According to LC-ωPBE-D3(BJ)/SMD//B3LYP-D4, the aqueous cleavage of the Si-N bond of Si(OH)3-NHSi(NH2)3 (a cluster model of silicon nitride) by OH⁻ (3 further explicit waters, etchant at 1 mol/L, an alternative to the lowest path found, associative path) (remark: this method missed its lab check; ωB97M-V's Si-N barriers are far below those from measured etch rates) has a Gibbs free energy barrier at 25 °C (largest rise from the reactants or any preceding minimum) of 57.5 kJ/mol. According to ωB97M-V/C-PCM//B3LYP-D4, the aqueous cleavage of the Si-H bond of SiH2(GeH3)-H (a cluster model of SiGe) by water (helped by NH3) (3 further explicit waters, etchant at 1 mol/L, associative path) (remark: this method missed its lab check) has a Gibbs free energy barrier at 25 °C (largest rise from the reactants or any preceding minimum) of 101.1 kJ/mol and a log10 of the pseudo-first-order Eyring rate constant per bond in s⁻¹ at 25 °C and 1 mol/L etchant of -4.9. At the LC-ωPBE-D3(BJ)/SMD//B3LYP-D4 level, the aqueous cleavage of the Si-O bond of Si(OH)2F-OSiH3 (a cluster model of SiO2) by water (4 further explicit waters, in pure water, an alternative to the lowest path found, associative path) (remark: this method missed its lab check) shows a Gibbs free energy barrier at 25 °C (largest rise from the reactants or any preceding minimum) of 61.6 kJ/mol. At the r²SCAN-D4/SMD//B3LYP-D4 level, the aqueous cleavage of the Y-O bond of YF2(H2O)-OY(OH)2(H2O) (a cluster model of Y2O3) by HF with H3O⁺ (3 further explicit waters, etchant at 1 mol/L, its parts already together, a path on which the metal first binds the new group) (remark: this method missed its lab check; the metal has fewer neighbors than in many solids, so may react far more easily than its film; the metal may hold too few waters; ωB97M-V's barriers on metals are below measured ones; forms with a further bridge, which can be much lower, were left out) shows a Gibbs free energy barrier at 25 °C (largest rise from the reactants or any preceding minimum) of 44.1 kJ/mol and a log10(k$_{Eyring}$/s⁻¹) per bond at 25 °C with 1 mol/L pre-associated etchant of 5.1.